When the (001) surface of tetragonal scheelite BiVO4 [I41/a] (8.7 Å film) is calculated with DFT-r2SCAN, the surface formation energy is 0.52 J m⁻².

When the (100) surface of TlGaSe2 [I4/mcm] (7.8 Å film) is calculated with MACE-MPA-0 (machine-learned potential), the surface formation energy is 0.12 J m⁻².

We ran PBE+D3 on a (100) slab of cristobalite-like boron arsenate (4.6 Å film) (remark: doubtful: it includes the strain energy of another functional's geometry) and found that its surface formation energy is 1.34 J m⁻².

We ran DFT-PBEsol on a (010) slab of TaWGe2Si2 [Amm2, no. 38] (9.3 Å film) and found that its surface formation energy is 2.23 J m⁻².

We ran WC on a (10-10) slab of NiAs-type nickel(II) telluride [P63/mmc, no. 194] (6.9 Å film) and found that its surface formation energy is 0.73 J m⁻².

When the (010) surface of HfWO4 [Cmmm] (3.5 Å film) is calculated with PET-OMat-S (machine-learned potential), the surface formation energy is 1.46 J m⁻².

When a (001) slab of TiGeO4 [P21/c, no. 14] (9.8 Å film) is calculated with CHGNet 0.3.0 (machine-learned potential), the surface formation energy is 0.74 J m⁻².

We ran DFT-r2SCAN on the (110) surface of RbNaTiF6 [F-43m] (12.0 Å film) (remark: doubtful: it includes the strain energy of another functional's geometry) and found that its surface formation energy is 0.32 J m⁻².